formula  space group  case  method  remark  result  measured
Na3BP2  P21/c  P-site C, site 4e at 0.45 0.06 0.73  DFT-HSE06  further charges may be stable  transition level above valence band (0/-1) 0.75 eV; transition level below conduction band (0/-1) 1.85 eV  -
YSc  Pmma  (101) surface, ending in half a plane of Sc over Sc  DFT-r2SCAN  -  work function 3.17 eV  -
Ti3La6S14(01-11) slab  P3  La termination above 2 S, from the bulk band edges  DFT-r2SCAN  -  ionization potential 4.16 eV  -
Y3ScO6  Ia-3  neutral O vacancy, O-rich  DFT-r2SCAN  -  unrelaxed formation energy 7.06 eV; change of net moment 0.0 μB  -
4H-SiC  -  Cl at an interstitial site  r²SCAN with HSE06 band edges  -  unpaired electrons (charge +1) 0.00; unpaired electrons (charge 0) 1  -
α-SnO  P4/nmm  Y on Sn's site  DFT-HSE06  -  net spin moment (charge +1) 0 μB  -
Au2ZrAl  Fm-3m  (110) surface, ending in Au2ZrAl over Au2ZrAl  DFT-r2SCAN  -  tensile surface stress averaged over directions 3.7 N/m  -
SnMgAsP  I212121  Mg-site vacancy, in the growth that favours it most  r²SCAN+rVV10 with HSE06 band edges  -  formation energy with Fermi level at valence band top (charge +3) 2.00 eV; formation energy with Fermi level at valence band top (charge +2) 1.39 eV; formation energy with Fermi level at valence band top (charge +1) 1.80 eV; formation energy with Fermi level at valence band top (charge 0) 2.45 eV; formation energy with Fermi level at valence band top (charge -1) 3.51 eV; formation energy with Fermi level at valence band top (charge -2) 4.10 eV  -
Al3Ru2  I4/mmm  neutral Al-site vacancy, site 4e at 0 0 0.19, Al-rich  DFT-r2SCAN  -  formation energy 3.26 eV  -
m-ZrO2  -  O-site C next to F at an interstitial site  DFT-HSE06  C_O–F_i(-1) can rearrange into a lower defect; the host may rearrange around C_O–F_i(-1); C_O–F_i can rearrange into a lower defect  net spin moment (charge -1) 0 μB  -
In(110) slab  I4/mmm  half a plane of In termination above In  DFT-r2SCAN  -  surface energy 0.45 J/m2  In (I4/mmm): mean surface energy = 0.63 J/m² (generally measured just below melting point)
NbAu3Te4  P-43m  Nb interstitial  r²SCAN+rVV10 with HSE06 band edges  -  zero phonon line (hole capture at charge 0) 0.94 eV; relaxation energy (hole capture at charge 0) 0.06 eV; emission peak if radiative (hole capture at charge 0) 0.87 eV; emission width at 300 K (hole capture at charge 0) 0.14 eV  -